Calculated properties

When rhombohedral Mg$_{3}$N$_{2}$O$_{2}$V (R$\bar{3}$m) is calculated with r2SCAN, the density is 4.13 g/cm³, the energy above competing phases is 22 meV/atom, the cohesive energy is 5.20 eV/atom and the states at Fermi level is 0.09 per eV per atom.
We ran optB86b-vdW on rhombohedral Se$_{4}$SnTa$_{2}$ (R$\bar{3}$m) and found that its density is 8.34 g/cm³, its energy above competing phases is -1 meV/atom and its states at Fermi level is 0.60 per eV per atom.
When FeCo2Ge2 (Pmma) is calculated with r2SCAN, the density is 8.39 g/cm³, the energy above competing phases is 111 meV/atom, the cohesive energy is 4.42 eV/atom and the states at Fermi level is 0.71 per eV per atom.
We ran r2SCAN on Tm4HfN5 (I4/m) and found that its density is 11.69 g/cm³, its energy above competing phases is 7 meV/atom and its states at Fermi level is 0.13 per eV per atom.